DFT results

crystal & symmetry & system & method & result \\
\hline
KAlTeSe & C2/c, no. 15 & - & r2SCAN+rVV10 & atomic volume 31.6 Å3/atom \\
NaPd5 & P6/mmm & (30-31) surface & r2SCAN meta-GGA & E_vac − EF 4.44 eV \\